Computed values

[DFT-LDA] monoclinic Sr2Ag2In (C2/c, no. 15), (010) surface, thickness t = 6.1 Å: work function = 2.16 eV
[r2SCAN meta-GGA] hexagonal Hf3ZrNb2N6 (P-6m2, no. 187), neutral Hf antisite on the Zr site, supercell size: 48 atoms: density of states within about 0.4 eV of the Fermi level = 0.326 states/eV per atom
[GGA-PBEsol] Au8Al3 (R-3c), Si substituting for Al (site 3 of 3), 1 in 12: density of states within about 0.4 eV of the Fermi level = 0.199 states/eV per atom
[HSE06 hybrid DFT] hexagonal BaCdOSe (P63mc, no. 186), neutral Cd self-interstitial, 32-atom simulation cell, with respect to the elemental phases: formation energy = 2.90 eV
[GGA-PBEsol] trigonal Nb3TiC2Ge2 (P3m1, no. 156), (11-20) surface, thickness t = 4.7 Å: density of states within about 0.2 eV of the Fermi level = 0.485 states/eV per atom
[GGA-PBEsol] tetragonal Sr4CaTe5 (I4/mmm, no. 139), neutral vacancy on the Sr sublattice (site 2 of 2), supercell size: 30 atoms (remark: doubtful: the moment doesn't fit the electron count, so bands are partly filled on this k-mesh): net spin moment of the cell = 1.199 μB, largest spin moment on one atom = 0.452 μB
[PET-MAD-S 1.6 (machine-learned potential)] monoclinic InBi3SSeTe4 (Cm, no. 8) (remark: doubtful: it includes the strain energy of another functional's geometry): energy of mixing from In4SSeTe4 and Bi4SSeTe4 in the Cm structure = 9.777 meV/atom
[DFT-LDA] Mg2Zn5O7 (Cm), neutral O vacancy (site 5 of 7), 28-atom cell, from the pure elements (remark: doubtful: it includes the strain energy of another functional's geometry): formation energy = 4.62 eV
[HSE06 hybrid DFT] monoclinic Ti2NbPd8 (C2/m, no. 12), (001) surface, thickness t = 18.0 Å: calculated band gap = 0.00 eV
[SG4] rhombohedral Mg2AlGa3O8 (R-3m, no. 166): longitudinal speed of sound in a polycrystal = 7.754 km/s, transverse speed of sound in a polycrystal = 4.128 km/s, elastic Debye temperature = 633.3 K
[SevenNet-0+D3(BJ) (machine-learned potential)] Al7P5As2 (Cm), neutral P-on-Al antisite (site 2 of 7), 42-atom cell, from the pure elements: formation energy = 1.42 eV
[optB88-vdW] L12 TiIr3, (111) surface, thickness t = 8.9 Å: density of states within about 0.2 eV of the Fermi level = 1.185 states/eV per atom